Calculated properties

MnCdBr3Cl, sheet / DFT (PBE) (remark: doubtful: it includes the strain energy of another functional's geometry) / ΔE_mix vs. isostructural 2D CdMnCl4 and 2D CdMnBr4 1.014 meV per atom